Calculated properties

Calculations on a Si atom (in H8NSi3; bonded to 3 H and N; one of 2 alike) of the adsorbed product of the step O-H* + SiH3(NSi2H6) → O-SiH2(NSi2H6)* + H2 on amorphous SiO2 with 4.1 OH groups/nm² (coverage 0.69 per nm²) with HSE06 ΔSCF on r2SCAN+rVV10 geometries (remark: not checked against measurements; one small patch, and a learned potential made the glass; the surface is metastable, as it has a lower form; the product may have lower forms) yield a shift in Si 2p3/2 binding energy from that of Si bonded to 3 H and N in SiH3(NSi2H6) vapor of -0.50 eV. With r2SCAN ΔSCF on r2SCAN+rVV10 geometries, we obtain for a Si atom (in Cl3Si; bonded to 3 Cl, and to O of the surface) of reacted SiCl4 (split into Cl3Si (on O) and Cl (on Hf)) on amorphous HfO2 with 6.7 OH groups/nm² (coverage 0.84 per nm²) (remark: not checked against measurements; one small patch, and a learned potential made the glass; other products may be lower) a Si 2p3/2 CLS relative to Si coordinated to 4 Cl in an isolated SiCl4 molecule of -2.17 eV, a Si 2p3/2 binding-energy shift excluding final-state relaxation, relative to Si coordinated to 4 Cl in gaseous SiCl4 of -1.23 eV and a final-state contribution to the Si 2p3/2 core-level shift relative to Si bonded to 4 Cl in gas-phase SiCl4 of -0.94 eV. With PBEsol ΔSCF on r2SCAN+rVV10 geometries, we obtain for a Si atom (in Cl4Si2; bonded to Cl and Si, and to 2 N of the surface) of the adsorbed product of the step N-H* + N-Si(SiCl3)Cl2* → (N)2Si(SiCl3)Cl* + HCl (earlier: Si2Cl6 binds at N-H and loses Cl as HCl; SiCl3 = trichlorosilyl) on β-Si3N4(0001) (6.0 NH2/nm², 6.0 NH/nm²) (coverage 0.67 per nm²) (remark: not checked against measurements; the product may have lower forms) a Si 2p3/2 XPS chemical shift referenced to the Si atom bonded to Si and 3 Cl in the free Si2Cl6 molecule of -4.15 eV. With r2SCAN ΔSCF on r2SCAN+rVV10 geometries, we obtain for a Si atom (in C3H7Cl2Si; bonded to C and 2 Cl, and to O of the surface) of the adsorbed product of the step O-H* + Si(nPr)Cl3 → O-Si(nPr)Cl2* + HCl on hydroxylated α-Al2O3(0001) slab carrying 15.3 bridging OH groups per square nanometer of surface (coverage 0.73 per nm²) (remark: not checked against measurements; the product may have lower forms) a core-level Si 2p3/2 binding-energy shift (relative to Si bonded to C and 3 Cl in gaseous Si(nPr)Cl3) of -2.33 eV, an initial-state part of the Si 2p3/2 shift (relative to Si bonded to C and 3 Cl in gaseous Si(nPr)Cl3) of -1.58 eV and a final-state (screening) part of the Si 2p3/2 shift (relative to Si bonded to C and 3 Cl in gaseous Si(nPr)Cl3) of -0.75 eV.